Within TASK, Ba3SrTaNbS9 in P3m1, #156 is found to have a hole effective mass (harmonic mean over directions) of 0.848 m_0.
Within DFT (PBEsol), Cd3SbBrCl2 in Pm, #6 is found to have a hole effective mass (harmonic mean over directions) of 0.204 m_0, a Hill-averaged shear modulus GH of 6.35 GPa, a Young's modulus E in the Hill approximation of 16.48 GPa, a highest phonon frequency at q = 0 for the cell used in the calculation of 209.0 cm-1, a mixing enthalpy with respect to Pm Cd3SbBr3 and Pm Cd3SbCl3 of 1.627 meV/atom and a Poisson's ratio (Voigt–Reuss–Hill average) of 0.297.
Cu2SiS3 in Imm2, #44 was studied in HSEsol (remark: doubtful), where its hole effective mass (harmonic mean over directions) equals 0.999 m_0.
Within DFT (PBEsol), CsLiTe in P4/nmm, #129 is found to have a hole effective mass (harmonic mean over directions) of 0.702 m_0, a Hill-averaged shear modulus GH of 9.75 GPa, a Young's modulus E in the Hill approximation of 24.66 GPa, an elastic stiffness constant C11 of 33.88 GPa and an elastic stiffness constant C12 of 8.11 GPa.
ordered LiGaSe0.5S1.5 in C2, #5 was studied in DFT (PBEsol), where its hole effective mass (harmonic mean over directions) equals 0.551 m_0, its Hill-averaged shear modulus GH equals 20.47 GPa, its Young's modulus E in the Hill approximation equals 53.26 GPa, its highest phonon frequency at q = 0 for the cell used in the calculation equals 379.1 cm-1, its mixing enthalpy with respect to I-42d LiGaS2 and I-42d LiGaSe2 equals 2.790 meV/atom and its Poisson's ratio (Voigt–Reuss–Hill average) equals 0.301.
Within r2SCAN meta-GGA, ordered Cd0.5Mg0.5S0.25Te0.25Se0.5 in Amm2, #38 is found to have a hole effective mass (harmonic mean over directions) of 0.415 m_0, a highest phonon frequency at q = 0 for the cell used in the calculation of 312.7 cm-1 and a mixing enthalpy with respect to Amm2 Cd2Mg2SSe3 and Amm2 Cd2Mg2STe3 of 15.34 meV/atom.
Within DFT (PBEsol), BaCaOsO6 in P3, #143 (remark: doubtful) is found to have a hole effective mass (harmonic mean over directions) of 2.112 m_0.
Within r2SCAN meta-GGA, KCdP in P-6m2, #187 is found to have a hole effective mass (harmonic mean over directions) of 0.211 m_0.
Within r2SCAN+D4, LiSrCuCl6 in P312, #149 (remark: doubtful) is found to have a hole effective mass (harmonic mean over directions) of 4.761 m_0.
Bi3Sb3WO12 in R3 was studied in r2SCAN meta-GGA, where its hole effective mass (harmonic mean over directions) equals 1.248 m_0, its highest phonon frequency at q = 0 for the cell used in the calculation equals 848.1 cm-1 and its mixing enthalpy with respect to R-3 Bi6WO12 and R-3 Sb6WO12 equals 9.157 meV/atom.
Within r2SCAN+D4, ordered Zn0.2Cd0.8S0.2Se0.8 in Imm2, #44 is found to have a hole effective mass (harmonic mean over directions) of 0.275 m_0.
MgIn2TiO6 in R3, #146 was studied in DFT (PBEsol), where its hole effective mass (harmonic mean over directions) equals 2.303 m_0, its Hill-averaged shear modulus GH equals 70.70 GPa, its Young's modulus E in the Hill approximation equals 184.3 GPa, its elastic stiffness constant C11 equals 287.3 GPa and its elastic stiffness constant C12 equals 136.7 GPa.
Within r2SCAN meta-GGA, Fr2CaZnI6 in P-3m1, #164 is found to have a hole effective mass (harmonic mean over directions) of 1.082 m_0.
Within MGGAC, CaMg2AsP in P3m1, #156 (1:1 superlattice) is found to have a hole effective mass (harmonic mean over directions) of 0.411 m_0.
Zn3S2Te in R3m was studied in DFT (PBEsol), where its hole effective mass (harmonic mean over directions) equals 0.246 m_0, its Hill-averaged shear modulus GH equals 29.14 GPa, its Young's modulus E in the Hill approximation equals 76.07 GPa, its elastic stiffness constant C11 equals 106.5 GPa and its elastic stiffness constant C12 equals 45.75 GPa.
AgCdIrH6 in F-43m, #216 was studied in BLYP+D3(BJ)+SOC, where its hole effective mass (harmonic mean over directions) equals 1.183 m_0, its elastic stiffness constant C11 equals 92.10 GPa, its elastic stiffness constant C12 equals 67.72 GPa and its elastic stiffness constant C44 equals -3.11 GPa.